Simulation summary

Crystal, Space group, System, Functional, Remark, Surface energy [J/m2]
Ta5Mo4Pt, P4/mmm, "(101) surface, 12.6 Å film", HSE06 hybrid DFT, doubtful: it includes the strain energy of another functional's geometry, 3.24
(110)-oriented SrScCuSeTe2 surface, "Cmcm, No. 63", film 7.9 angstroms in thickness, HSE06 hybrid DFT, -, 0.47
Pt3PdNi4, P4mm, "(110) surface, 7.6 Å film", MACE-MPA-0 (machine-learned potential), -, 1.98
TiVO4, P21/m, "(010) surface, 7.3 Å film", r2SCAN meta-GGA, -, 0.54
(11-20)-oriented CsO3Br surface, "R3m, No. 160", film 12.9 angstroms in thickness, DFT (PBEsol), -, 0.17
(010)-oriented Sr2CaGa2Ge2 surface, "Immm, No. 71", film 6.9 angstroms in thickness, r2SCAN-L, doubtful: it includes the strain energy of another functional's geometry, 0.92
KNaMoO2F4, P4/nmm, "(100) surface, 12.0 Å film", HSE06 hybrid DFT, "doubtful: the cells may differ in a second way, such as a distortion that only some of them made, so their differences needn't come from the stated change", 0.05
(101)-oriented Sc3Pt2In surface, "P4/mmm, No. 123", film 12.6 angstroms in thickness, r2SCAN meta-GGA, -, 1.51